First-principles data

Formula  Symmetry  System  Method  Remark  Result
tantalum aluminum carbide Ta$_{3}$Al$_{2}$C  P4$_{1}$32  (001) facet, 3.5 Å thick  MS1  -  work function Φ 3.92 eV
lithium tantalum oxide Li$_{3}$TaO$_{4}$  C2/m  neutral oxygen-site vacancy (V$_\text{O}$) (next to 5 Li and 1 Ta), supercell of 48 atoms  r2SCAN+D3(BJ)-ATM  -  total spin moment m$_{s}$ of the cell 2 Bohr magnetons; max. atomic spin moment m$_{s}$ 0.202 Bohr magnetons
Sc-Zr-Ru-Co compound ScZrRuCo  F-43m  (110) facet, 8.9 Å thick  HSE  -  work function Φ 4.10 eV
1T-Se$_{2}$Ti  -  silicon on the titanium site (Si$_\text{Ti}$), sublattice concentration 1/9  DFT-LDA  doubtful: it includes the strain energy of another functional's geometry  substitution energy 2.94 eV
Ni-Ag-Al compound NiAg$_{4}$Al$_{5}$  Pm  neutral nickel-on-aluminum antisite (Ni$_\text{Al}$) (site 1 of 5), supercell of 40 atoms  HSE  -  electronic DOS in a window of about ±0.4 eV centered on the Fermi energy 0.235 states/eV per atom
Nb-Ag-In compound NbAgIn$_{2}$  P4/mmm  neutral silver-site vacancy (V$_\text{Ag}$), 32-atom simulation cell, with respect to the elemental phases  optB88-vdW  doubtful: it includes the strain energy of another functional's geometry  energy of formation 0.49 eV
Ge$_{3}$Ru$_{6}$SiW$_{2}$  I4mm  -  GGA-PBEsol  -  cell volume per atom 13.6 Å^3/atom
Sc-Hf-Au compound ScHfAu$_{4}$  P4/mmm  -  r²SCAN  -  cell parameter a 3.550 angstrom; c-axis length 8.712 angstrom; D$_{calc}$ 15.29 g/cc; mean NN distance 2.882 angstrom; shortest interatomic distance d$_{min}$ 2.876 angstrom
Au-Al compound AuAl  Pnma  (100) facet, 12.4 Å thick  HSE  doubtful  electronic DOS in a window of about ±0.2 eV centered on the Fermi energy 0.299 states/eV per atom
Sc-Ir-Cu compound Sc$_{2}$IrCu  Fm-3m  tungsten on the scandium site (W$_\text{Sc}$), sublattice concentration 1/16  r²SCAN  -  electronic DOS in a window of about ±0.4 eV centered on the Fermi energy 0.588 states/eV per atom
calcium iridium phosphide CaIrP  P2$_{1}$3  (001) facet, 12.3 Å thick  vdW-DF3-opt2  doubtful: it includes the strain energy of another functional's geometry  specific surface energy 1.55 J m-2
Rh2Al5  P63/mmc  -  optB88-vdW  -  electronic DOS in a window of about ±0.4 eV centered on the Fermi energy 0.176 states/eV per atom
YSc4AlN6  P3m1  -  GGA-PBEsol  -  formation energy from the elements -1.83 eV/atom
scandium aluminum nitride ScAl$_{5}$N$_{6}$  P31m  (10-10) facet, 14.3 Å thick  GGA-PBEsol  -  calculated lowest direct bandgap 3.117 eV
strontium lanthanum rhodium nitride SrLaRh$_{2}$N$_{2}$  P-4m2  neutral strontium-site vacancy (V$_\text{Sr}$), supercell of 24 atoms  r²SCAN  doubtful  electronic DOS in a window of about ±0.4 eV centered on the Fermi energy 0.379 states/eV per atom
Co-Ag-Al compound CoAg$_{3}$Al$_{4}$  C222  -  MACE-MPA-0 (machine-learned potential)  -  cell volume per atom 15.4 Å^3/atom